Calculated properties

Crystal & Space group & Functional & Result \\
\hline
K₂Co₃Se₄ & Fmmm & r²SCAN & electron density-of-states effective mass 2.9 mₑ; N_C (300 K) 1.2e+20 per cm³; ΔE to next CB (same spin) 0.19 eV; hole effective mass m_p* 6.8 mₑ; hole density-of-states effective mass 11 mₑ; valence-band effective DOS at 300 K 9.3e+20 per cm³ \\
GdOAt & P4/nmm & r2SCAN+rVV10 & electron density-of-states effective mass 8.7 mₑ; N_C (300 K) 6.4e+20 per cm³; ΔE to next CB (same spin) 0.02 eV; hole effective mass m_p* 0.60 mₑ; hole density-of-states effective mass 3.3 mₑ; valence-band effective DOS at 300 K 1.5e+20 per cm³ \\
NH₄Ti(C₂O₄)₂·2H₂O & P6₄22 & r2SCAN+U+rVV10 & electron density-of-states effective mass 9.1 mₑ; N_C (300 K) 6.9e+20 per cm³; ΔE to next CB (same spin) 0.00 eV; hole effective mass m_p* 33 mₑ; hole density-of-states effective mass 14 mₑ; valence-band effective DOS at 300 K 1.4e+21 per cm³ \\
Cs₂AgF₈ & C2/m & r²SCAN & electron density-of-states effective mass 4.2 mₑ; N_C (300 K) 2.1e+20 per cm³; ΔE to next CB (same spin) 0.10 eV; spin splitting between the conduction band edges 0.08 eV; hole effective mass m_p* 3.0 mₑ; hole density-of-states effective mass 4.5 mₑ \\
Ce₅Ta₂O₁₂ & C2/m & r2SCAN+U & electron density-of-states effective mass 5.0 mₑ; N_C (300 K) 2.8e+20 per cm³; ΔE to next CB (same spin) 0.26 eV; hole density-of-states effective mass 19 mₑ; valence-band effective DOS at 300 K 2.1e+21 per cm³; spacing between the uppermost valence band and the next one of like spin 0.00 eV \\
Na6SrCl8 & Fm-3m & r2SCAN+rVV10 & electron density-of-states effective mass 0.41 mₑ; N_C (300 K) 6.6e+18 per cm³; energy separation to the next conduction band 1.17 eV; hole effective mass m_p* 3.6 mₑ; hole density-of-states effective mass 8.9 mₑ; valence-band effective DOS at 300 K 6.7e+20 per cm³ \\
Zn₃ScGaO₆ & R3m & r²SCAN & electron density-of-states effective mass 0.33 mₑ; N_C (300 K) 4.7e+18 per cm³; energy separation to the next conduction band 1.39 eV; hole effective mass m_p* 2.2 mₑ; hole density-of-states effective mass 4.2 mₑ; valence-band effective DOS at 300 K 2.1e+20 per cm³ \\
LiZn₂GaSe₄ & I-42m & r²SCAN & electron density-of-states effective mass 0.18 mₑ; N_C (300 K) 1.9e+18 per cm³; energy separation to the next conduction band 1.10 eV; hole effective mass m_p* 0.75 mₑ; hole density-of-states effective mass 0.98 mₑ; valence-band effective DOS at 300 K 2.4e+19 per cm³ \\
Cd4SiS6 & Cc & r²SCAN & electron density-of-states effective mass 0.23 mₑ; N_C (300 K) 2.7e+18 per cm³; energy separation to the next conduction band 1.29 eV; hole effective mass m_p* 1.6 mₑ; hole density-of-states effective mass 1.9 mₑ; valence-band effective DOS at 300 K 6.4e+19 per cm³ \\
Na2MnGeS4 & I-4 & r²SCAN & electron density-of-states effective mass 2.8 mₑ; N_C (300 K) 1.2e+20 per cm³; ΔE to next CB (same spin) 0.43 eV; hole effective mass m_p* 7.1 mₑ; hole density-of-states effective mass 7.3 mₑ; valence-band effective DOS at 300 K 5e+20 per cm³ \\
YInSn₂Br₈ & P2/m & r2SCAN+rVV10 & electron density-of-states effective mass 2.6 mₑ; N_C (300 K) 1e+20 per cm³; energy separation to the next conduction band 0.16 eV; hole effective mass m_p* 0.83 mₑ; hole density-of-states effective mass 1.5 mₑ; valence-band effective DOS at 300 K 4.7e+19 per cm³ \\
Ba₃ThSe₇ & Imm2 & r2SCAN+rVV10 & electron density-of-states effective mass 1.6 mₑ; N_C (300 K) 5.2e+19 per cm³; energy separation to the next conduction band 0.78 eV; hole effective mass m_p* 1.6 mₑ; hole density-of-states effective mass 2.9 mₑ; valence-band effective DOS at 300 K 1.3e+20 per cm³ \\
C₈H₃₄Al₂N₆O₁₆P₄ & P-1 & r2SCAN+rVV10 & electron density-of-states effective mass 1.4 mₑ; N_C (300 K) 4.1e+19 per cm³; energy separation to the next conduction band 0.80 eV; hole effective mass m_p* 18 mₑ; hole density-of-states effective mass 9.8 mₑ; valence-band effective DOS at 300 K 7.7e+20 per cm³ \\
Cs₂SrEuBi₂ & P-4m2 & r2SCAN+rVV10 & electron density-of-states effective mass 0.25 mₑ; N_C (300 K) 3.1e+18 per cm³; ΔE to next CB (same spin) 0.41 eV; spacing between the uppermost valence band and the next one of like spin 0.00 eV \\
TlCo₂SbCl₈ & C2/m & r2SCAN+U+rVV10 & electron density-of-states effective mass 11 mₑ; N_C (300 K) 9.3e+20 per cm³; ΔE to next CB (same spin) 0.25 eV; hole effective mass m_p* 5.1 mₑ; hole density-of-states effective mass 9.2 mₑ; valence-band effective DOS at 300 K 7e+20 per cm³ \\
Ba₅Nb₄O₁₅ & P-3m1 & r²SCAN & electron density-of-states effective mass 1.7 mₑ; N_C (300 K) 5.6e+19 per cm³; energy separation to the next conduction band 0.04 eV; hole effective mass m_p* 5.3 mₑ; hole density-of-states effective mass 9.1 mₑ; valence-band effective DOS at 300 K 6.9e+20 per cm³ \\
Ba₂MnPaS₅ & Cmc2₁ & r2SCAN+rVV10 & electron density-of-states effective mass 0.75 mₑ; N_C (300 K) 1.6e+19 per cm³; ΔE to next CB (same spin) 0.38 eV; hole density-of-states effective mass 20 mₑ; valence-band effective DOS at 300 K 2.3e+21 per cm³; spacing between the uppermost valence band and the next one of like spin 0.00 eV \\
Rb₂HgNp₃S₈ & R3m & r2SCAN+rVV10 & electron density-of-states effective mass 6.1 mₑ; N_C (300 K) 3.8e+20 per cm³; ΔE to next CB (same spin) 0.06 eV; hole effective mass m_p* 19 mₑ; hole density-of-states effective mass 9.8 mₑ; valence-band effective DOS at 300 K 7.7e+20 per cm³ \\
NaMnPaSe₄ & Imma & r2SCAN+rVV10 & electron density-of-states effective mass 16 mₑ; N_C (300 K) 1.6e+21 per cm³; ΔE to next CB (same spin) 0.00 eV; hole effective mass m_p* 2.0 mₑ; hole density-of-states effective mass 5.9 mₑ; valence-band effective DOS at 300 K 3.6e+20 per cm³ \\
La4Co3FeO12 & P-1 & r2SCAN+U & electron density-of-states effective mass 3.2 mₑ; N_C (300 K) 1.4e+20 per cm³; ΔE to next CB (same spin) 0.03 eV; spin splitting between the conduction band edges 0.88 eV; hole effective mass m_p* 1.0 mₑ; hole density-of-states effective mass 1.6 mₑ \\
C₁₃H₁₄N₂O₂ & P-1 & r2SCAN+rVV10 & electron density-of-states effective mass 11 mₑ; N_C (300 K) 9.6e+20 per cm³; energy separation to the next conduction band 0.03 eV; hole effective mass m_p* 7.5 mₑ; hole density-of-states effective mass 8.1 mₑ; valence-band effective DOS at 300 K 5.8e+20 per cm³ \\
LiLa₃SiS₇ & P6₃ & r²SCAN & electron density-of-states effective mass 1.7 mₑ; N_C (300 K) 5.4e+19 per cm³; energy separation to the next conduction band 0.44 eV; hole effective mass m_p* 0.84 mₑ; hole density-of-states effective mass 1.2 mₑ; valence-band effective DOS at 300 K 3.1e+19 per cm³ \\
Cd₂Si₂AsP₃ & C2 & r²SCAN & electron density-of-states effective mass 0.38 mₑ; N_C (300 K) 5.8e+18 per cm³; energy separation to the next conduction band 0.56 eV; hole effective mass m_p* 0.39 mₑ; hole density-of-states effective mass 0.41 mₑ; valence-band effective DOS at 300 K 6.7e+18 per cm³ \\
Ra₃As₂S₈ & P-3m1 & r2SCAN+rVV10 & electron density-of-states effective mass 0.42 mₑ; N_C (300 K) 6.9e+18 per cm³; energy separation to the next conduction band 0.55 eV; hole effective mass m_p* 0.92 mₑ; hole density-of-states effective mass 1.8 mₑ; valence-band effective DOS at 300 K 5.9e+19 per cm³ \\